| compound | symmetry | functional | energy of formation [eV per atom] |
|---|---|---|---|
| RbLi₂PSe₂S₂ | Fmm2 | PBEsol | -0.90 |